* PbSi31 (I-43m): r2SCAN with spin-orbit coupling inversion energy by r2SCAN (negative if inverted) 0.55 eV